## cubic CoAl (110)/cubic TaN (100) stack, coincidence cell 2
r²SCAN+rVV10 results
work of separation W<sub>sep</sub>: 2.84 J m⁻²
shortest interatomic distance across the interface: 1.93 angstrom
contact potential difference Φ(CoAl) − Φ(TaN): 1.85 eV

## hexagonal Sr (10-11)/orthorhombic Cu<sub>3</sub>Sn (001) stack
r²SCAN+rVV10 results
work of separation W<sub>sep</sub>: 1.87 J m⁻²
shortest interatomic distance across the interface: 3.03 angstrom
contact potential difference Φ(Sr) − Φ(Cu<sub>3</sub>Sn): -2.05 eV

## monoclinic MoTe<sub>2</sub> (001)/cubic SrTiO<sub>3</sub> (110) stack
r²SCAN+rVV10 results
remark: this method failed a lab check: work of separation
work of separation W<sub>sep</sub>: 0.315 J m⁻²

## Cd<sub>2</sub>HgO<sub>3</sub> (C2/m)
DFT-r2SCAN results
calculated E<sub>g</sub>: 0.53 eV

## cubic BN (110)/cubic TiCoSb (110) stack
r²SCAN+rVV10 results
work of separation W<sub>sep</sub>: 1.09 J m⁻²
shortest interatomic distance across the interface: 1.97 angstrom
interfacial dipole energy: 1.12 eV

## amorphous SiO2/HfO2 with an oxide layer of 75% Li and 25% Bi
DFT-r2SCAN results
remark: a learned potential made the glass
threshold voltage shift ΔV<sub>th</sub>: -1.02 V
increase in stack thickness: 1.46 angstrom
ΔE per cation vs. crystalline oxide: -0.631 eV

## orthorhombic RuP<sub>2</sub> (101) covered by cubic Ag (100)
r²SCAN+rVV10 with HSE06 band edges results
remark: this method failed a lab check: a barrier's change between two metals on one substrate
E<sub>c</sub> − E<sub>F</sub> at the interface: 0.433 eV
E<sub>F</sub> − E<sub>v</sub> at the interface: 0.612 eV

## cubic Al (111)/monoclinic Ta<sub>2</sub>O<sub>5</sub> (100) stack
r²SCAN+rVV10 results
remark: this method failed a lab check: work of separation
work of separation W<sub>sep</sub>: 1.12 J m⁻²